CuP2 in P21/c, (001) surface, 6.8 Å film by PBE -> WF 5.30 eV
InBi (indium bismuthide) in P4/nmm, (001)-oriented surface, 19.6-Å-thick slab by PBE -> WF 4.29 eV
Hf3VSe8, arsenic substituting for selenium (next to 3 Hf) in a sheet, 12.5% As doping by PBEsol -> WF 5.56 eV
TiB in Pnma, (001) surface, 6.8 Å film by PBEsol -> WF 3.70 eV
MoPt2-type VNi2(001), 3.8-Å-thick slab by WC -> WF 4.54 eV
NbWTe3S, sheet by r²SCAN -> WF 5.13 eV
Hf2Ga(101) in I4/mcm, 10.4-Å-thick slab by r²SCAN -> WF 3.71 eV
Si5C, (11-20) film, t_film ≈ 7 Å, surface ∥ parent {110}_cubic by revPBE -> WF 4.79 eV
ordered Hf0.5Zr0.5Si2(100) in Pmma, 5.5-Å-thick slab by vdW-DF-C09 -> WF 4.22 eV
Nb5Se2S2 in C2/m, (001) surface, 13.8 Å film by PBEsol -> WF 3.59 eV
NiSi2 (nickel disilicide) in Fm-3m, (111)-oriented surface, 9.4-Å-thick slab by AM05 -> WF 4.49 eV; vs observed: NiSi2 (Fm-3m): work function 5.03 eV
Si3C(110) in Imm2, 6.5-Å-thick slab by LDA (remark: doubtful) -> WF 4.68 eV
α-tantalum(110), 4.7-Å-thick slab by PBEsol -> WF 4.68 eV; vs observed: work function 4.8 eV (single crystal, (110) face, linear temperature fit extrapolated to 0 K, thermionic emission)
W2Mo(010) in Fmmm, 8.9-Å-thick slab by PBEsol -> WF 4.89 eV
half-Heusler TiPtGe in F-43m, (110) surface, 4.2 Å film by LDA -> WF 4.51 eV
ε-FeSi in P213, (001) surface, 4.4 Å film by r²SCAN -> WF 4.34 eV
PdF4 (palladium tetrafluoride) in I41md, (100)-oriented surface, 9.9-Å-thick slab by PBE -> WF 8.64 eV
Pb, (0001) film, about 15 Å thick, with Sn for the outermost Pb by PBE -> WF 3.98 eV
WMo2 in Fmmm, (001) surface, 20.2 Å film by rev-vdW-DF2 -> WF 4.73 eV
CoNiSi2 in Pmc21, (010) surface, 11.6 Å film by PBE -> WF 4.17 eV
VCl3 (vanadium(III) chloride) in R-3, sheet, 2L by PBE+D3(BJ) -> WF 5.84 eV
ordered Cd0.75Zn0.25O(010) in C2/m, 8.2-Å-thick slab by PBE -> WF 4.88 eV
Fe3Ni2(110) in C2/m, 7.5-Å-thick slab by PBE -> WF 4.01 eV
TiGeSi(001) in C2/c, 10.7-Å-thick slab by PBEsol -> WF 3.94 eV